First-principles data

monoclinic TaGa2O5 (Pc)
functional: r2SCAN meta-GGA
formation energy: -2.43 eV per atom